Calculated properties

compound	case	theory	remark	length of the breaking Rh-F bond in the transition state [Å]	F-Zn bond length in the transition state (forming bond) [Å]	ν_imag of the transition state (magnitude, slab frozen) [cm⁻¹]	net Bader charge on the adsorbate in the activated complex [e]
reaction RhF6* + Zn* → RhF5* + ZnF* on Rh(111) precovered with 15.9 Zn per nm²	1.01 nm² cell	rev-vdW-DF2	the barrier may be too low, as DFT didn't follow the whole path; DFT didn't follow the whole path	1.89	4.20	20	-1.98